Computed values

Crystal, Space group, Functional, Result
C₁₅H₂₆O₃S, P1, r2SCAN+rVV10, DOS effective mass md* of the conduction band 5.8 m0; 300 K effective density of conduction-band states NC 3.5e+20 cm⁻³; E_CB2 − E_CB1 0.25 eV; hole mass 11 m0; valence-band density-of-states effective mass 9.3 m0; Nv at room temperature 7.1e+20 cm⁻³
C4H3N3O4, P21/c, r2SCAN+rVV10, DOS effective mass md* of the conduction band 9.0 m0; 300 K effective density of conduction-band states NC 6.8e+20 cm⁻³; E_CB2 − E_CB1 0.00 eV; hole mass 3.9 m0; valence-band density-of-states effective mass 4.6 m0; Nv at room temperature 2.5e+20 cm⁻³
Li4Al3Ge3O12I, P-43n, r2SCAN, DOS effective mass md* of the conduction band 0.47 m0; 300 K effective density of conduction-band states NC 8.1e+18 cm⁻³; E_CB2 − E_CB1 1.49 eV; hole mass 29 m0; valence-band density-of-states effective mass 31 m0; Nv at room temperature 4.4e+21 cm⁻³
Bi₄In₂S₉, P3̄c1, r2SCAN+rVV10, DOS effective mass md* of the conduction band 0.32 m0; 300 K effective density of conduction-band states NC 4.6e+18 cm⁻³; E_CB2 − E_CB1 0.13 eV; hole mass 0.74 m0; valence-band density-of-states effective mass 0.76 m0; Nv at room temperature 1.6e+19 cm⁻³
CsRb₂BO₃, Pmmn, r2SCAN, DOS effective mass md* of the conduction band 0.46 m0; 300 K effective density of conduction-band states NC 7.8e+18 cm⁻³; E_CB2 − E_CB1 1.28 eV; hole mass 13 m0; valence-band density-of-states effective mass 9.6 m0; Nv at room temperature 7.5e+20 cm⁻³
Cs₃Ca₂PaS₆, C2/m, r2SCAN+rVV10, DOS effective mass md* of the conduction band 20 m0; 300 K effective density of conduction-band states NC 2.3e+21 cm⁻³; E_CB2 − E_CB1 0.16 eV; hole mass 2.7 m0; valence-band density-of-states effective mass 4.5 m0; Nv at room temperature 2.4e+20 cm⁻³
V₃MoO₆, R3, r2SCAN+U, DOS effective mass md* of the conduction band 3.8 m0; 300 K effective density of conduction-band states NC 1.8e+20 cm⁻³; ΔE to next CB (same spin) 0.53 eV; hole mass 3.3 m0; valence-band density-of-states effective mass 4.4 m0; Nv at room temperature 2.3e+20 cm⁻³
Ca₄Bi₂O, I4/mmm, r2SCAN+rVV10, DOS effective mass md* of the conduction band 0.32 m0; 300 K effective density of conduction-band states NC 4.6e+18 cm⁻³; E_CB2 − E_CB1 0.38 eV; hole mass 0.37 m0; valence-band density-of-states effective mass 0.69 m0; Nv at room temperature 1.4e+19 cm⁻³